DFT results

Q: What does TPSS give for Hf2NbSnS8 (P2/m) (remark: doubtful: it includes the strain energy of another functional's geometry)?
A: The formation enthalpy is -1.11 eV atom⁻¹.